Calculated properties

[DFT-r2SCAN] Cu3SiTe3 (R-3): density = 4.95 g/cm³, cohesive energy = 3.20 eV/atom
[DFT-PBE] C2LuNi (#38): density = 9.20 g/cm³, energy above competing phases = -3 meV/atom, cohesive energy = 6.47 eV/atom, states at Fermi level = 0.26 per eV per atom
[r2SCAN+rVV10] LaLuO4Sr (#26): density = 7.22 g/cm³, energy above competing phases = 24 meV/atom, cohesive energy = 6.76 eV/atom
[DFT-PBE] BNbOSc (#63): density = 5.94 g/cm³, energy above competing phases = 97 meV/atom, cohesive energy = 6.90 eV/atom, states at Fermi level = 0.30 per eV per atom